With r2SCAN+rVV10, we obtain for a (10-10)-oriented delta′-niobium nitride surface [P63/mmc, hexagonal] (10.2 Å thick film) (remark: doubtful: it includes the strain energy of another functional's geometry) a γ_surf of 2.80 J/m2.

With GGA-PBE, we obtain for a (110)-oriented L10 PtZn surface (6.1 Å thick film) a γ_surf of 1.51 J/m2.

Calculations on a (11-20)-oriented NiZnSe2 surface [R-3m, rhombohedral] (7.2 Å thick film) with DFT-LDA (remark: doubtful: it includes the strain energy of another functional's geometry) yield a γ_surf of 0.80 J/m2.

With LDA (VWN), we obtain for a (001)-oriented Au2AgSn surface [Cmcm, orthorhombic] (12.3 Å thick film) (remark: doubtful: it includes the strain energy of another functional's geometry) a γ_surf of 0.78 J/m2.

Calculations on a (111)-oriented L12 FePd3 surface (6.6 Å thick film) with PET-OMat-S (machine-learned potential) yield a γ_surf of 1.46 J/m2.

Calculations on the (001) surface of gold (Au) (10.4 Å thick film) with CHGNet 0.3.0 (machine-learned potential) yield a γ_surf of 0.42 J/m2. Experiment gives Au (fcc, Fm-3m) a mean surface energy of 1.4 J/m² (solid surface tension).

With GGA-PBE, we obtain for a (001)-oriented HfZr2N3 surface [I4/mmm, tetragonal] (13.6 Å thick film) (remark: doubtful: it includes the strain energy of another functional's geometry) a γ_surf of 1.52 J/m2.

With r²SCAN, we obtain for the (010) surface of Nb2Cr2CN [P21/m] (9.1 Å film) (remark: doubtful: it includes the strain energy of another functional's geometry) a γ_surf of 3.28 J/m2.